## LiTiPdGa (F-43m)
LDA results
mean electron effective mass: 2.46 electron masses

## cubic ordered MgTe$_{0.25}$Se$_{0.75}$ (P-43m, #215)
LDA results
mean electron effective mass: 0.21 electron masses

## cubic cadmium scandium oxide CdSc$_{2}$O$_{4}$ (Fd-3m, #227)
PBEsol results
mean electron effective mass: 0.36 electron masses

## monoclinic Sr$_{5}$BaS$_{2}$Se$_{4}$ (Cm, #8)
LDA results
remark: doubtful
mean electron effective mass: 0.38 electron masses

## BeHg2TeSe2 (Cmc21)
LDA results
remark: doubtful: the gap is so narrow that the bands may be inverted
mean electron effective mass: 0.03 electron masses

## NaGaSe2 (I-42d)
TASK results
mean electron effective mass: 0.44 electron masses

## Ba2SrS3 (Immm)
r2SCAN results
remark: doubtful
mean electron effective mass: 0.44 electron masses

## triclinic ordered HfSe$_{2}$Br$_{1.5}$Cl$_{0.5}$ (P1, #1)
HSE06+D3(BJ) results
remark: doubtful
mean electron effective mass: 1.48 electron masses

## tetragonal MgTl$_{2}$SiS$_{4}$ (I-42m, #121)
vdW-DF-C09 results
mean electron effective mass: 0.30 electron masses

## cubic Li-Be-Zr-Au compound LiBeZrAu (F-43m, #216)
PBEsol results
mean electron effective mass: 0.96 electron masses

## triclinic Cs$_{2}$Se$_{2}$O$_{5}$ (P1, #1)
PBEsol results
remark: doubtful
mean electron effective mass: 5.09 electron masses

## monoclinic PbZnLiNaSe$_{4}$ (Pc, #7)
r2SCAN+rVV10+SOC results
mean electron effective mass: 0.27 electron masses

## monoclinic Sr$_{2}$SbSnP (P2$_{1}$/m, #11)
r2SCAN results
mean electron effective mass: 0.20 electron masses

## rhombohedral strontium magnesium telluride SrMgTe$_{2}$ (R-3m, #166)
GLLB-SC results
mean electron effective mass: 0.39 electron masses

## Ba4Ge2SeS7 (P1)
r2SCAN results
remark: doubtful
mean electron effective mass: 0.61 electron masses

## Cu3In2GaO6 (C2/m)
PBEsol results
mean electron effective mass: 0.48 electron masses